Crystal; Space group; Case; Functional; Remark; Result
defect chalcopyrite cadmium thioaluminate; -; neutral vacancy on the aluminum sublattice (site 1 of 2), 35-atom cell, from the pure elements; PBEsol; -; formation energy 5.6 eV
NiAgCu2; P21/m, #11; lithium at the copper position (next to 9 Cu and 3 Ni), 25% Li; LDA; -; density of states within about 0.4 eV of the Fermi level 0.558 states/eV per atom
CaMg2Bi2(11-20); P-3m1, #164; 9.6 Å film; LDA; -; ionization potential 4.4 eV
HfZr2N3; Immm; -; PBEsol; -; "lattice constant a 3.207 Å; lattice constant b 4.533 Å; lattice constant c 9.630 Å; density 9.560 g/cm³; mean distance to the nearest neighbour 2.252 Å; shortest distance between two atoms 2.237 Å"
AuAg; R-3m; (10-10) surface, 6.8 Å film; PBE; -; surface energy 0.8 J/m2
CdZn5S3Se3; P3m1, #156; gallium at the zinc position (site 3 of 5), 20% Ga; PBEsol; -; calculated gap between filled and empty levels 0.000 eV
NiZnAl4(100); I422, #97; 15.1 Å film; r2SCAN+rVV10; doubtful: it includes the strain energy of another functional's geometry; surface energy 1.4 J/m2
RbTiPBr2; P-6m2, #187; -; PET-OMat-S (machine-learned potential); -; formation energy -1.1 eV/atom
Sc2MnS3; Immm; -; r2SCAN; not the ground state; magnetic moment 0.7 μB/atom
SnSiO4(010); Cmmm, #65; 6.5 Å film; PBEsol; doubtful: it includes the strain energy of another functional's geometry; surface energy 1.0 J/m2
PNbS4(100); I-4, #82; 8.4 Å film; revPBE; doubtful: the cells may differ in a second way, such as a distortion that only some of them made, so their differences needn't come from the stated change; electron affinity 5.2 eV
IrPt3Si4; Pm, #6; neutral vacancy on the silicon sublattice (site 4 of 4), 32-atom cell; r2SCAN; -; density of states within about 0.4 eV of the Fermi level 0.217 states/eV per atom
GaAlAs2(010); Cm, #8; 4.0 Å film; PBEsol; -; surface energy 0.6 J/m2
PdNiSi; Amm2; -; r2SCAN; -; density of states within about 0.2 eV of the Fermi level 0.239 states/eV per atom
ZrTiSi2; Pmc21, #26; -; r2SCAN; -; density of states within about 0.4 eV of the Fermi level 0.355 states/eV per atom
Ga2TeSe; -; sheet; PBE0@PBE; -; calculated band gap 2.7 eV